{"formula": "Zr2Co2Pd", "sg": "No. 127", "xc": "DFT (r2SCAN)", "remark": "With all its spins parallel, the crystal lies 1.7 meV per spin above this order in r2SCAN, which is far less than in the model. So its spins don't follow the model, and none of these values can be relied on", "spin-wave velocity along the fastest direction [km/s]": 92}
{"formula": "YTiAu4", "sg": "P4/mmm", "xc": "DFT (r2SCAN)", "spin-wave velocity along the fastest direction [km/s]": 9.4}
{"formula": "VNiCuZn", "sg": "No. 99", "xc": "DFT (r2SCAN)", "remark": "The state that began with all its spins parallel has lost its moments, and lies 44 meV per spin above this order in r2SCAN, which is far less than parallel spins do in the model. So its spins don't follow the model, and none of these values can be relied on", "spin-wave velocity along the fastest direction [km/s]": 46}